First-principles data

* VIn2Te4 (P-3m1): r2SCAN+rVV10 sliding energy barrier 1.63 meV/Å²
* 4Hb-TaS2: r2SCAN+rVV10 sliding energy barrier 2.52 meV/Å², interlayer slip barrier (harder-to-shear interface if there are two) 2.52 meV/Å²
* LaS3 (Cmcm): r2SCAN+D4 sliding energy barrier 2.76 meV/Å², interlayer slip barrier (harder-to-shear interface if there are two) 2.76 meV/Å²
* Ca8SnN2 (Immm): optB86b-vdW sliding energy barrier 9.91 meV/Å², interlayer slip barrier (harder-to-shear interface if there are two) 9.91 meV/Å²